First-principles data

LaMo5ReSe2S6 (P1) by DFT-r2SCAN → density 6.57 g/cm³, cohesive energy 5.21 eV/atom
rhombohedral AlSiCN (R3m, #160) by DFT-r2SCAN → density 3.24 g/cm³, cohesive energy 6.08 eV/atom
layered perovskite Sr2MoO4 (I4/mmm, #139) by DFT-r2SCAN → density 5.61 g/cm³, energy above competing phases -7 meV/atom, cohesive energy 5.69 eV/atom, states at Fermi level 0.14 per eV per atom
monoclinic Ti20Ge9Sb3 (Pm, #6) by DFT-r2SCAN → density 6.13 g/cm³, energy above competing phases 31 meV/atom, cohesive energy 4.94 eV/atom, states at Fermi level 0.68 per eV per atom